Calculated properties

LiSc5Cd6 in Immm was studied in linear response in r2SCAN, where its electron-phonon coupling strength equals 0.35. Within linear response in r2SCAN, CaCu10Zn2 in Fmmm is found to have an electron-phonon coupling strength of 0.27. Sm3ZnO in Cmcm was studied in linear response in r2SCAN, where its electron-phonon coupling strength equals 0.55. Within linear response in r2SCAN, orthorhombic TiNbB in No. 63 (spin-orbit: if heavy) is found to have an electron-phonon coupling strength of 0.85.